First-principles data

Task: estimate the RPBE//rev-vdW-DF2 result for the reaction SiH3F* → SiH2F* + H* on Si/Ti-terminated C54-TiSi2(131) (axes a < b < c) (remark: not checked against measurements).
Answer: reaction energy (each species adsorbed separately) -0.52 eV

Q: What does r2SCAN+rVV10//rev-vdW-DF2 give for the decomposition of adsorbed SiHOCH(CH₂N(CH₃)₂)(CH₃) to adsorbed SiOCH(CH₂N(CH₃)₂)(CH₃) and adsorbed H over the Ni/Si-terminated (111) surface of NiSi (remark: not checked against measurements; the surface itself rearranges)?
A: The reaction energy (each species adsorbed separately) is -1.23 eV.

Task: estimate the optB88-vdW//rev-vdW-DF2 result for the elementary step cyclo[CH(SiH)CHCHCHCH]_ads → Cp_ads + SiH_ads at the silicon-terminated Mo₃Si(110) surface (remark: not checked against measurements).
Answer: reaction energy (each species adsorbed separately) -0.19 eV

Task: estimate the RPBE//rev-vdW-DF2 result for decomposition of adsorbed CH₃N(CH₃)CCH to adsorbed N(CH₃)₂ and adsorbed CHC on Al/Ni-terminated NiAl(110) (remark: not checked against measurements).
Answer: reaction energy (each species adsorbed separately) 0.57 eV

Task: estimate the rev-vdW-DF2 result for the dissociation of adsorbed SiHCl into adsorbed SiCl and H on Ru(0001) (remark: not checked against measurements).
Answer: reaction energy (each species adsorbed separately) -0.35 eV

Q: What does r2SCAN+rVV10 give for the reaction PH2(tBu) → C4H10P* + H* (by P-H scission, with the H going to the surface's O; PH2(tBu) = (tert-butyl)phosphine) on a-Al₂O₃ slab with 7.2 surface OH per nm² (lateral cell area: 1.11 nm²) (remark: not checked against measurements; one patch of a glass that a learned potential made; the slab has a lower form)?
A: The reaction energy (from the separated reactants to the adsorbed products) is 0.22 eV.

Q: What does rev-vdW-DF2 give for the reaction AlCpCl* → Al(Cp)* + Cl* on Al-terminated Al3Ta(110) (remark: this method puts whole depositions too far uphill)?
A: The reaction energy (each species adsorbed separately) is 0.38 eV.

Q: What does PBE0-D3(BJ) on r2SCAN+rVV10 geometries give for the reaction Si-CH3 + H2O → Si-OH + CH4 of one molecule with one Si-CH3 bond in hydrogenated amorphous silicon carbide (a-SiC:H, 42 at.% H, Si₄₀C₄₄H₆₀ cell) (mean of representative bonds, n = 3) (remark: the same calculation in r2SCAN+rVV10 missed its lab check on reaction energies; the glass is a bond-switching model)?
A: The reaction energy (from the free gas and the empty glass, with the by-product removed to the gas, negative if favourable) is -1.14 eV.

Task: estimate the r2SCAN+rVV10//rev-vdW-DF2 result for MoO(OH)(a) + H(a) → MoO(a) + H₂O(a) on tetragonal MoSi₂(112) (Si-terminated) (remark: this method puts whole depositions too far uphill).
Answer: reaction energy (each species adsorbed separately) 1.21 eV

Q: What does rev-vdW-DF2 give for the reaction SiCH3* → CH3* + Si* on Co/Si-terminated CoSi(100) precovered with 7.7 O per nm² (1.17 nm² cell) (remark: not checked against measurements; the surface itself rearranges; the layer rearranges into a lower form than its reference; the layer has a lower arrangement that the search missed)?
A: The reaction energy (each species adsorbed separately) is 0.21 eV.

Q: What does optB88-vdW//r2SCAN+rVV10 give for the reaction O-H* + Ti(NMe2)4 → O-Ti(NMe2)3* + HNMe2 (Ti(NMe2)4 = tetrakis(dimethylamido)titanium) at a full inhibitor layer of bis(dimethylamino)dimethylsilane (bound by SiMe2(NMe2)2 + H* → SiC4H12N* + C2H7N; 2.0 per nm²), less one molecule per cell, on a-TiO₂ slab with 4.1 surface OH per nm² (lateral cell area: 1.46 nm²) (remark: not checked against measurements; one patch of a glass that a learned potential made)?
A: The reaction energy (from the separated reactants to the adsorbed products) is -1.93 eV and the reaction energy (from the separated reactants to the separated products) is -1.28 eV.

Task: estimate the rev-vdW-DF2 result for the reaction Hf(HN(CH3)2)(N(CH3)2)(NH)* → Hf(N(CH3)2)(NH)* + HN(CH3)2* on Hf/N-terminated HfN(100) (remark: this method puts whole depositions too far uphill; the program warned about an electronic state).
Answer: reaction energy (each species adsorbed separately) -0.09 eV

Task: estimate the optB88-vdW//rev-vdW-DF2 result for cyclo[C(O)CH₂CH₂CHCHCH₂CH₂CH]* → cyclo[C(O)CH₂CHCHCHCH₂CH₂CH]* + H* on Cu(111) (remark: not checked against measurements).
Answer: reaction energy (each species adsorbed separately) 0.47 eV

Task: estimate the optB88-vdW//rev-vdW-DF2 result for the elementary step cyclo[CH(SiCl)CHCHCHCH]_ads → Cp_ads + SiCl_ads at the cobalt/silicon-terminated CoSi₂(110) surface (remark: not checked against measurements).
Answer: reaction energy (each species adsorbed separately) -0.24 eV

Task: estimate the RPBE//r2SCAN+rVV10 result for the etch step *IrCl3 + *Cl → IrCl4(g) (the Ir is an adatom, and takes Cl from the terrace) on Ir(111) with 1.0×10¹⁴ Cl/cm² on its terrace (lateral cell area of 1.02 nm²) (remark: not checked against measurements; the open-shell product is less sure).
Answer: reaction energy (to the separated products) 2.68 eV and desorption energy of the gaseous product 2.42 eV

Q: What does rev-vdW-DF2 give for CH₃* → CH₂* + H* on the Mo/N-terminated β-Mo₂N(001) surface (remark: not checked against measurements)?
A: The reaction energy (each species adsorbed separately) is -0.22 eV.